formula & space group & method & result \\
\hline
Sn3WO6 & C2/c & r2SCAN+rVV10 & conduction-band mass along the layers 1.6 m_0; density of states effective mass for electrons 2.3 m_0; N$_{C}$ (300 K) 8.6e+19 per cm³; E$_{CB2}$ − E$_{CB1}$ 0.07 eV; hole effective mass 4.4 m_0; hole eff. mass (in-plane) 5.0 m_0 \\
AuCoZr & Cmcm, orthorhombic & r2SCAN & Co–Co nearest-neighbor distance 2.28 Å; closest Co–Au contact distance 2.66 Å; closest Zr–Co contact distance 2.70 Å \\